Calculated properties

[DFT (r2SCAN)] TaVNbWO8 in Imm2 (remark: doubtful: it includes the strain energy of another functional's geometry): ΔH_mix relative to Ta2NbWO8 (Imm2) and V2NbWO8 (Imm2) = 12.58 meV atom⁻¹